TiPtSiGe in Pmn21, (100) facet, slab thickness = 5.5 Å / r2SCAN / work function: 4.4 eV
rock-salt HfC in Fm-3m, (001) surface, 4.6 Å film / PBEsol / surface energy per unit area: 2.1 J/m² [lab value: HfC (phase not stated): mean surface energy = 1.825 J/m² (1773 K, multiphase equilibrium)]
HfTaSe4 in P-3m1, neutral vacancy on the Ta sublattice, 24-atom cell, μi = μi(pure element) / optB88-vdW / ΔEf: 2.9 eV
GdSb, (001) film, about 9 Å thick / LDA / net magnetization: 3.5 μB per atom
K4NiPdAs4 in C2/m / PBE (remark: doubtful: the gap is so narrow that the bands may be inverted) / harmonic mean of the directional hole effective masses: 1.237 m_e
Cd3Al2SnO8 in Cm, neutral vacancy on the Al sublattice (site 2 of 2), 28-atom simulation cell / PBEsol / average nearest-neighbor outward relaxation at the defect site: 0.218 Å / maximum host-atom displacement Δr_max: 0.420 Å
manganese phosphorus trisulfide in C2/m, 2D sheet, 1L / rev-vdW-DF2 (remark: not the ground state) / energy of cleavage: 0.3 J/m²
Y2ScInN4 in R-3m / LDA / computed electronic band gap: 0.7 eV